Within revPBE, L12 TiNi3 [Pm-3m] is found to have a calculated band gap of 0.0 eV. A freestanding sheet of WSSe was studied in LDA (remark: doubtful), where its electron affinity χ equals 4.2 eV. Within PBEsol, hafnium titanium niobium nitride (HfTi2Nb2N5) [#166] (-2.4% [11-20] uniaxial strain) is found to have a V/N of 10 Å^3/atom. Within PET-MAD-S 1.6 (machine-learned potential), ordered Zr0.5Ti0.5N [#12] (-3% [001] uniaxial strain) is found to have a V/N of 11 Å^3/atom.